Computed values

Task: estimate the DFT (PBEsol) result for GeHfO3 (P21/m).
Answer: Θ_D (elastic) 363.6 K